Computed values

We ran r²SCAN, harmonic on rhombohedral TlPt<sub>8</sub>Ba<sub>3</sub> (#160) (element: Tl) and found that its one-dimensional root-mean-square displacement of thallium at 298 K from r2SCAN is 0.125 Å.